Calculations on one NO molecule in amorphous SiO2 (at one cell's bottleneck, in a ring of 8 Si and 8 O atoms, centred 2.04 Å from the nearest atom of the undisturbed glass, closest contact N to O 2.47 Å) with r2SCAN+rVV10 (remark: not checked against measurements; a learned potential made the glass; the search can miss sites where the gas takes an electron or reacts) yield a permeation activation energy EP (maximum along the most favorable pathway through the glass, measured from the free gas) of 0.60 eV, an Ea for diffusion (highest transition state on the easiest route through the glass vs. the most stable site) of 0.97 eV and a ZPE correction to the permeation barrier of 0.05 eV.